Stillinger-Weber (force field) predicts that CdSeTeZn (Pmm2, no. 25) has a volume of 28.0 Å3/atom.